- KTlIn2TeSe3 (P21, #4), temperature: 600, bands: hse06, carriers: electrons, doping: 19: strained cells' levels (r²SCAN, without spin-orbit coupling) electrons' deformation potential 1.7 eV